{"compound": "ZrSe2I2", "space_group": "C2/m", "method": "HSE06+D3(BJ)", "V/N [Å³ per atom]": 30.2}
{"compound": "NaMoTl2F6", "space_group": "Fm-3m", "method": "GW (G0W0 from HSE06)", "computed band gap [eV]": 4.09}
{"compound": "I4Br3F", "space_group": "Imm2", "method": "PBEsol+D3", "remark": "doubtful: it relaxed to a cell whose proportions differ from the given one's by over 8%", "formation enthalpy [eV per atom]": -0.89}
{"compound": "LiIrTe2", "space_group": "P-3m1", "system": "+4.5% shear strain between [11-20] and [1-100]", "method": "r²SCAN", "strain-induced change in total energy [meV atom⁻¹]": 7.444, "τ [GPa]": 2.402}
{"compound": "TiNiGe", "space_group": "P-6m2", "system": "on the lattice of TiIrGe", "method": "r²SCAN", "lowest zone-centre optic mode frequency (negative when imaginary) [cm^-1]": 121.3}
{"compound": "BaCu2", "space_group": "Fd-3m", "system": "constrained to the BaPd2 lattice", "method": "r²SCAN", "average distance from each atom to its closest neighbor [Å]": 2.996, "average of the 6 shortest interatomic distances from the Cu site [Å]": 2.833}
{"compound": "HfZrTi2Ni4Ge4", "space_group": "Pm", "method": "r²SCAN", "direction-averaged hole mass m_h (harmonic mean) [mₑ]": 0.654, "highest Gamma-point phonon wavenumber of the calculated cell [cm^-1]": 293.4, "ΔE_mix vs. R3m HfTiNi2Ge2 and R3m ZrTiNi2Ge2 [meV atom⁻¹]": 0.207}
{"compound": "Ca2FeO3", "space_group": "P-3m1", "method": "r²SCAN", "lowest zone-centre optic mode frequency (negative when imaginary) [cm^-1]": 136.9}
{"compound": "Ti3CoIr2Al6", "space_group": "Cmmm", "system": "pressure: 20 GPa", "method": "rev-vdW-DF2", "computed band gap [eV]": 0.00}
{"compound": "SrMgZn5", "space_group": "I-4m2", "method": "PET-MAD-S 1.6 (machine-learned potential)", "c44 [GPa]": 18.82, "ν_VRH": 0.279, "longitudinal wave speed c_L in a polycrystal [km s⁻¹]": 4.034, "speed of sound (shear waves, polycrystal) [km s⁻¹]": 2.234, "Debye temperature derived from elastic moduli [K]": 280.3}
{"compound": "ZrWB4", "space_group": "Immm", "method": "HSE06", "V/N [Å³ per atom]": 9.3}
{"compound": "InAl4P3As2", "space_group": "I-4m2", "method": "r2SCAN+SOC", "direction-averaged hole mass m_h (harmonic mean) [mₑ]": 0.337}
{"compound": "CaRuO4", "space_group": "I41/a", "method": "HSE06", "formation enthalpy [eV per atom]": -1.59}
{"compound": "ordered CdS0.4Se0.6", "space_group": "R3m", "system": "(0001) biaxial strain, ε_∥ = +1%, ε_⊥ = 0", "method": "r2SCANh", "computed band gap [eV]": 1.57}
{"compound": "BaIrSiO6", "space_group": "P312", "method": "HSE06", "remark": "doubtful", "computed band gap [eV]": 0.96}
{"compound": "Heusler MnPd2Sn", "method": "GGA-PBEsol", "remark": "without LO-TO splitting", "ω_max(Γ) [cm^-1]": 182}